First-principles data

DD-PBE0 on HSE06 geometries gives the P-Fe pair (P(N)–Fe(Ga)) in hexagonal GaN (net charge +1, S = 2 spin state, roughly trigonal (C_3v)) (remark: may be spin-contaminated) a total spin population on the Fe atoms of 3.53 electrons, a total spin population on the Ga atoms of 0.12 electrons, a total spin population on the N atoms of 0.52 electrons and a total spin population on the P atoms of -0.17 electrons.
DD-PBE0 on HSE06 geometries predicts that the Ge-Fe pair (Ge(Ga)–Fe(Ga)) in beta-Ga2O3 (C2/m) (charge 0, spin 2, on the Ga site with 4 O at a mean 1.84 Å and the Ga site with 6 O at a mean 2.00 Å, about C1 symmetry) has a total spin population on the Fe atoms of 3.71 electrons, a total spin population on the Ga atoms of 0.02 electrons, a total spin population on the Ge atoms of 0.00 electrons and a total spin population on the O atoms of 0.27 electrons.
r2SCAN on HSE06 geometries gives Fe on Mg's site in MgO (Fm-3m) (charge +1, spin 5/2, about Oh symmetry) a total spin population on the Fe atoms of 4.16 electrons, a total spin population on the Mg atoms of 0.03 electrons and a total spin population on the O atoms of 0.81 electrons.